Simulation summary

crystal; system; functional; remark; bonded Zn–H distance [Å]; d_min(Zn–O) [Å]; longest Zn–O bond [Å]
bare amorphous InGaZnO4; "surface Zn atom (bonded to H and 3 O; 0.9 Å below the adsorbate-free surface's top heavy atom) beside intact adsorbed SiHCl3, coverage 0.86 per nm²"; r2SCAN+rVV10; "one small patch, and a learned potential made the glass; partly dissociated, with a bond stretched by over 18%; at best metastable, as a reacted form is lower"; 1.62; 1.83; 2.23